With r²SCAN, we obtain for Ca2MnPd3Sb4 in No. 115 a calculated band gap Eg of 0.00 eV.